Computed values

- Al4 Ga1 In1 P6 (C222): PBE+D3 (remark: doubtful: it includes the strain energy of another functional's geometry) energy of mixing ΔE_mix (reference states: GaAl2P3 and InAl2P3, both in space group I-4m2) 1.056 meV per atom